{"compound": "Hg2WMoN4", "space_group": "P-6m2", "method": "SCAN+rVV10", "density of states within about 0.2 eV of the Fermi energy [states/eV per atom]": 0.388}
{"compound": "Nb8Pb", "space_group": "I4/mmm, no. 139", "method": "HSE06", "computed VBM–CBM gap [eV]": 0.00}
{"compound": "Ca3CuN2O", "space_group": "P4/mmm, no. 123", "system": "+1% uniaxial strain along [001]", "method": "HSE06", "density of states within about 0.2 eV of the Fermi energy [states/eV per atom]": 0.385, "E_strained − E_unstrained [meV/atom]": 0.954, "uniaxial tensile stress (negative in compression) [GPa]": 2.001}
{"compound": "AgF2H", "space_group": "R-3m, no. 166", "system": "-1% biaxial strain in the (0001) plane", "method": "LDA", "E_strained − E_unstrained [meV/atom]": 0.151, "mean biaxial stress (tension positive) [GPa]": -0.173}
{"compound": "Ca2Ir4ZnSi3", "space_group": "P-4m2", "method": "r2SCAN", "ρ_calc [g/cm³]": 9.827, "mean nearest-neighbor separation [Å]": 2.547, "lattice parameter along the a axis [Å]": 4.124, "c lattice constant [Å]": 9.920, "mean radius of the first coordination shell around the silicon site [Å]": 2.418}
{"compound": "AuFePd4", "space_group": "Pmmm, no. 47", "system": "spins 90° spiral", "method": "PBEsol", "mean nearest-neighbor separation [Å]": 2.670}
{"compound": "Co7PdNi2", "space_group": "P3m1", "method": "mBEEF", "net magnetization [Bohr magnetons per atom]": 1.44}
{"compound": "Cd5S2SeTe2", "space_group": "I4mm, no. 107", "method": "PET-MAD-S 1.6 (machine-learned potential)", "remark": "without LO-TO splitting", "ω_max(Γ) [cm^-1]": 267}